Computed values

compound  space group  system  functional  minimum surface energy among (001) terminations at the Te-rich end of the chemical potential range [J m-2]
AgHg2AlTe4  I-42m  face: (0 0 1), rich: Te  r2SCAN+rVV10  0.24